{"formula": "CuZnGaSe3", "sg": "Cm", "case": "N on Se's site, site 2a at 0.16 0 0.42, in the growth that favours it most", "xc": "r2SCAN with HSE06 band edges", "formation energy E_f of the defect with charge 0 for a Fermi level at the top of the valence band [eV]": 2.44, "formation energy E_f of the defect with charge -1 for a Fermi level at the top of the valence band [eV]": 2.49}